Formula  Method  Remark  log10 of the reaction frequency per molecule (s⁻¹) in 100 Pa of co-reactant at 200 °C  log10 of the reaction frequency per molecule (s⁻¹) in 100 Pa of co-reactant at 300 °C  log10 of the reaction frequency per molecule (s⁻¹) in 100 Pa of co-reactant at 400 °C
gas-phase reaction B(NEtMe)3 + HF → BF(NEtMe)2 + HNEtMe  transition-state theory on CCSD(T)//PBE0-D3(BJ)  not checked against measurements; the barrier from the reactants' complex may be much higher  -3.1  -2.1  -1.4
gas-phase reaction In(NEt2)3 + NH3 → In(NH2)(NEt2)2 + HNEt2  transition-state theory on ωB97M-V//PBE0-D3(BJ)  not checked against measurements; the saddle lies below the separated products; the reactants first form a complex; the barrier from the reactants' complex may be much higher  3.9  3.5  3.3
the gas-phase reaction ZnI2 + H2S → ZnI(SH) + HI  transition-state theory on ωB97M(2)//PBE0-D3(BJ)  not checked against measurements; the barrier from the reactants' complex may be much higher  -3.2  -1.9  -1.0
gas-phase reaction GeEt4 + H2O → GeEt3(OH) + C2H6  transition-state theory on ωB97M(2)//PBE0-D3(BJ)  not checked against measurements; the barrier from the reactants' complex may be much higher  -21.4  -17.1  -14.1